Simulation summary

At the binary-encounter-Bethe (BEB) theory on G0W0 levels//ωB97X-D3(BJ) level, gaseous SiH3F (name: fluorosilane) (remark: not checked against measurements) shows a total electron impact ionisation cross-section at 15 eV of 0.308 Å², a total electron impact ionisation cross-section at 20 eV of 1.33 Å², a total electron impact ionisation cross-section at 30 eV of 3.09 Å², a total electron impact ionisation cross-section at 50 eV of 4.57 Å², a total electron impact ionisation cross-section at 70 eV of 4.98 Å² and a total electron impact ionisation cross-section at 100 eV of 4.97 Å². At the binary-encounter-Bethe (BEB) theory on G0W0 levels//ωB97X-D3(BJ) level, gaseous Si(CF3)Cl3 (name: trichloro(trifluoromethyl)silane) (remark: not checked against measurements) shows a total electron impact ionisation cross-section at 15 eV of 0.978 Å², a total electron impact ionisation cross-section at 20 eV of 4.18 Å², a total electron impact ionisation cross-section at 30 eV of 9.57 Å², a total electron impact ionisation cross-section at 50 eV of 14.7 Å², a total electron impact ionisation cross-section at 70 eV of 16.2 Å² and a total electron impact ionisation cross-section at 100 eV of 16.2 Å². According to binary-encounter-Bethe (BEB) theory on G0W0 levels//ωB97X-D3(BJ), gaseous SO2 (name: sulfur dioxide) (remark: not checked against measurements) has a total electron impact ionisation cross-section at 15 eV of 0.272 Å², a total electron impact ionisation cross-section at 20 eV of 1.22 Å², a total electron impact ionisation cross-section at 30 eV of 3.03 Å², a total electron impact ionisation cross-section at 50 eV of 4.82 Å², a total electron impact ionisation cross-section at 70 eV of 5.44 Å² and a total electron impact ionisation cross-section at 100 eV of 5.59 Å². At the binary-encounter-Bethe (BEB) theory on G0W0 levels//ωB97X-D3(BJ) level, gaseous SiMeF3 (name: trifluoro(methyl)silane) (remark: not checked against measurements) shows a total electron impact ionisation cross-section at 15 eV of 0.0876 Å², a total electron impact ionisation cross-section at 20 eV of 1.29 Å², a total electron impact ionisation cross-section at 30 eV of 4.04 Å², a total electron impact ionisation cross-section at 50 eV of 6.90 Å², a total electron impact ionisation cross-section at 70 eV of 7.99 Å² and a total electron impact ionisation cross-section at 100 eV of 8.38 Å². At the binary-encounter-Bethe (BEB) theory on G0W0 levels//ωB97X-D3(BJ) level, gaseous ReO3Cl (name: chlorotrioxorhenium) (remark: not checked against measurements) shows a total electron impact ionisation cross-section at 15 eV of 0.674 Å², a total electron impact ionisation cross-section at 20 eV of 3.03 Å², a total electron impact ionisation cross-section at 30 eV of 6.68 Å², a total electron impact ionisation cross-section at 50 eV of 10.2 Å², a total electron impact ionisation cross-section at 70 eV of 11.3 Å² and a total electron impact ionisation cross-section at 100 eV of 11.5 Å². According to binary-encounter-Bethe (BEB) theory on Hartree-Fock orbitals with an ωB97M-V threshold, gaseous BH(OH)2 (name: dihydroxyborane) (remark: not checked against measurements) has a total electron impact ionisation cross-section at 15 eV of 0.221 Å² and a total electron impact ionisation cross-section at 20 eV of 1.11 Å².